First-principles data

MS-B86bl run on CaGa4 (I4/mmm, tetragonal), on the lattice of BaGa4 finished: theoretical Eg = 0.0 eV
B3LYP run on Cu3VS3Se (R3m), +0.75% uniaxial strain along [11-20] finished: theoretical Eg = 2.2 eV
MACE-MPA-0 (machine-learned potential) run on In4SnSb (P4mm, tetragonal) finished: heat of formation = 0.0 eV atom⁻¹
r²SCAN run on K2SCl4Br2 (I4/m, tetragonal) finished: harmonic average of the effective mass of holes over crystal directions = 1.505 m₀
PET-OMat-S (machine-learned potential) run on YLaInSn (F-43m, cubic) finished: wavenumber of the lowest-lying optical phonon at the Brillouin zone centre (negative if imaginary) = 100.8 cm^-1
SCAN+rVV10 run on In2PbCl2Br2 (C2/m, monoclinic) finished: harmonic average of the effective mass of holes over crystal directions = 0.788 m₀
PBEsol run on TaWNb2P4 (Fmm2) finished: density of states within about 0.2 eV of the Fermi energy = 0.315 states/eV per atom, shear modulus (VRH average) = 137.8 GPa, E_VRH = 341.2 GPa, ν (Hill average) = 0.238, longitudinal sound velocity vl (polycrystalline) = 6.593 km/s, transverse acoustic velocity vT in polycrystalline form = 3.864 km/s
r²SCAN run on Ca4P2ClBr (P2/m, monoclinic) finished: heat of formation = -1.9 eV atom⁻¹
r²SCAN+rVV10 run on Ti2V3S4Se6 (P3m1, trigonal) finished: wavenumber of the lowest-lying optical phonon at the Brillouin zone centre (negative if imaginary) = 17.86 cm^-1
MACE-MPA-0 (machine-learned potential) run on Zn3CoN (P4/mmm, tetragonal) finished: max. Γ phonon freq. (computed cell) = 837.8 cm^-1
HSE06 run on ordered HgSe0.4Te0.6 (R3m, rhombohedral), +1.5% uniaxial strain along [1-100] finished: atomic volume = 33 Å³/atom
HISS+SOC run on Cu2In2STe3 (C2, monoclinic) finished: theoretical Eg = 1.3 eV